Simulation summary

Q: What does r2SCAN give for Pt8Zn in R-3, rhombohedral?
A: The V/N is 15 Å^3/atom.

Q: What does r2SCAN give for the (110) surface of Ti3TaO3N in Amm2, orthorhombic?
A: The surface formation energy is 2.1 J m⁻².

Task: estimate the r2SCAN+rVV10 result for the (001) surface of Ra2CdO3 in Immm (remark: about 0.7 eV more on a face of like energy; the crystal distorts in a learned potential).
Answer: IE (semilocal DFT) 2.77 eV and electron affinity (semilocal DFT) 1.91 eV

Task: estimate the the study of doping limits (r2SCAN, against HSE06's band edges) result for NaTlO2 in R-3m.
Answer: lowest Fermi level attainable by p-type doping, referenced to the VBM 0.98 eV and EC − EF at the n-type doping limit -0.85 eV

Q: What does HSE06 (on a learned potential's structures, which DFT didn't relax again where its forces were small, with any size correction from that potential's own relaxations, and in HSE06's lattice) give for lanthanum dititanate pyrochlore (ion: Cu, by: interstitial, directions: 1)?
A: The HSE06 migration barrier of interstitial Cu along the lowest-energy path is 1.49 eV.

Q: What does r2SCAN give for the (110) surface of Nb6O13 in C2/m?
A: The E_vac − EF is 3.7 eV.

Task: estimate the r2SCAN result for TlLa2BiO7 in Imma, orthorhombic.
Answer: V/N 15 Å^3/atom

Task: estimate the r2SCAN result for CoTi2Te4 in P2/c, monoclinic.
Answer: heat of formation -0.6 eV/atom

Q: What does r2SCAN give for GdPSe in Pnma, orthorhombic?
A: The bulk modulus B0 is 79 GPa.

Q: What does r2SCAN+rVV10 give for the (112) surface of ordered Cs0.5Rb0.5CO2 in Pnma, orthorhombic?
A: The surface formation energy is 0.3 J m⁻².

Task: estimate the r2SCAN, harmonic result for NaSr5Zn6O12 in P21.
Answer: frequency of the lowest-lying optic mode at the Brillouin-zone centre (r²SCAN, imaginary taken as negative) 36 1/cm, r2SCAN maximum zone-center phonon frequency without the nonanalytic correction 641 1/cm, lowest r2SCAN vibrational frequency among modes that double the unit cell (negative for an imaginary mode) 24 1/cm, largest imaginary phonon frequency (r2SCAN, given as negative, 0 if none) 0 1/cm, maximum phonon energy ħω_max (r²SCAN) 641 1/cm and first moment of the normalized r2SCAN phonon density of states 262 1/cm

Task: estimate the r2SCAN result for Ni8Pd in I4/mmm, tetragonal.
Answer: maximum local magnetic moment 0.86 Bohr magnetons, magnetisation μ0M 0.75 T, magnitude of the spin polarization at the Fermi level 76 % and lowest energy among non-FM spin configurations, referenced to FM 79 meV per magnetic atom

Q: What does r2SCAN give for V_{Cu} (q = 0) in CuAlGeSiP4 in Pc, monoclinic (Cu-rich)?
A: The defect formation energy is 1.6 eV.

Task: estimate the r2SCAN+rVV10 result for carbon dioxide in R-3c, rhombohedral.
Answer: mass per unit volume 1.81 g cm⁻³, energy relative to competing phases 10 meV per atom and cohesive energy (E_coh) 5.84 eV/atom
Experimentally, CO2 (solid, Pa-3) has a density of 1564 kg/m³, or 1.564 g/cm³ (194.75 K, solid at sublimation point).

Task: estimate the HSE06+D3 result for Al2AsP in I-42d.
Answer: heat of formation -0.6 eV/atom

Task: estimate the r2SCAN result for the (210) surface of Tm3Rh4Ge13 in Pm-3n.
Answer: surface formation energy 1.0 J m⁻²

Q: What does PBEsol give for Zr2Ge in I4/mcm, tetragonal?
A: The V/N is 19 Å^3/atom.

Task: estimate the r2SCAN result for PrPtSb in P-6m2, hexagonal.
Answer: shear modulus μ 32 GPa and Young's modulus E 86 GPa

Task: estimate the DD-r2SCANH with spin-orbit coupling result for Lu2HfO4Se in R-3m.
Answer: computed bandgap 4.1 eV

Task: estimate the r2SCAN result for CaPm30PtN30 in R-3, rhombohedral.
Answer: heat of formation -1.6 eV/atom

Task: estimate the r2SCAN+rVV10 result for CsSc2AsSe2 in P6_3/mmc, hexagonal.
Answer: shear modulus μ 35 GPa and Young's modulus E 88 GPa

Task: estimate the HSE06 result for Mg7MoInSn7Sb16 in P1.
Answer: computed bandgap 0.0 eV

Q: What does HSE06 give for NaBaSnTaO6 in P4_2/mmc, tetragonal?
A: The computed minimum direct band gap is 5.48 eV, the mass per unit volume is 7.03 g cm⁻³ and the energy relative to competing phases is 12 meV per atom.

Task: estimate the r2SCAN result for Ta2Co3Be in P63/mmc.
Answer: bulk modulus B0 200 GPa

Task: estimate the r2SCAN+rVV10 result for ZnIn2As2Te in P3m1, trigonal.
Answer: heat of formation -0.4 eV/atom

Q: What does RPA, on RPBE's structures give for the (0001) surface of ilmenite-type NiMnO3 (sites: 1)?
A: The OH adsorption energy E_ads calculated within the random-phase approximation (RPA) is 0.87 eV.

Q: What does r2SCAN give for NaRh2O4 in Pmmn, orthorhombic?
A: The maximum local magnetic moment is 0.21 Bohr magnetons, the magnetisation μ0M is 0.00 T, the magnitude of the spin polarization at the Fermi level is 0.00 % and the lowest energy among non-FM spin configurations, referenced to FM is -8 meV per magnetic atom.

Q: What does HSE06 give for Cs2LaNdSe4 in P2/m, monoclinic (remark: 4f levels left out)?
A: The computed minimum direct band gap is 2.73 eV and the computed Eg (with SOC) is 2.58 eV.

Q: What does HSE06+D3 give for Bi2O(SeO3)(SeO4) in C2/c, monoclinic?
A: The computed bandgap is 4.1 eV.

Q: What does HSE06 give for Sr10Sb2Te7 in R-3m, rhombohedral?
A: The computed bandgap is 1.8 eV.

Task: estimate the r2SCAN+U+rVV10 result for CuMgTe2Se2O10 in P-1, triclinic.
Answer: mass per unit volume 5.10 g cm⁻³ and energy relative to competing phases 26 meV per atom

Q: What does r2SCAN+rVV10 give for germanium disulfide in I2_12_12_1, orthorhombic?
A: The net magnetic moment μ is 0.0 μB/atom.